| Formula | Theory | Transition-state C–H bond length for the bond being broken [Å] | Magnitude of the imaginary frequency at the transition state in the rigid-slab approximation [cm^-1] | net adsorbate charge at the transition state from Bader analysis [e] | ΔZPE‡ (forward) [eV] |
|---|---|---|---|---|---|
| the reaction cyclo[CCH2CH2CH(O)CHCH2CH2CH]* → cyclo[CCH(O)CH2CH2CCHCH2CH2]* + H* on Ru(0001) | rev-vdW-DF2 | 1.63 | 764 | -1.11 | -0.13 |